* orthorhombic MgPtPdAg [Pmmm, #47], neutral Pd-on-Mg antisite defect (PdMg), calculated in a cell of 32 atoms: SOGGA11 near-Fermi-level density of states (DOS, window half-width ≈ 0.4 eV) 0.489 states/eV per atom
* tetragonal Zr₄MnRh₃ [P4/mmm, #123], Zr-site Ta (TaZr) (8-fold site), 1-in-16 replacement: PBEsol substitutional energy 1.05 eV